DFT results

Li3PSSe3 (Cm, #8) by r2SCAN -> lowest optical phonon at the zone centre (negative if imaginary) 64.18 cm⁻¹
Mg5ZnO6 (P-3m1, #164), ε_biax = +2.25% in the (0001) plane, all other strains zero by r2SCAN -> mean distance to the nearest neighbour 2.131 Å, shortest distance from Zn to its first shell of neighbours 2.161 Å, longest distance from Zn to its first shell of neighbours 2.161 Å
In4BiSb3S12 (Pm, #6) by r2SCAN -> mean electron mass 0.47 m_e
GaAl4BN6 (Cm, #8) by r2SCAN -> lowest optical phonon at the zone centre (negative if imaginary) -270.4 cm⁻¹, mean electronic relative permittivity 4.561, long-wavelength refractive index (mean over directions) 2.136
Sn4S6TeSe (P3m1, #156) by rVV10 -> volume 25 Å³/atom
Zr2Pd2LiAg (Amm2, #38) by SG4 -> density of states within about 0.4 eV of the Fermi level 0.564 states/eV per atom
Au3TaSeTe3 (R3m, #160) by PBEsol -> mean electron mass 0.31 m_e
RbK4AuP2 (R-3m, #166) by PBEsol (remark: without LO-TO splitting) -> top optical phonon 308 cm-1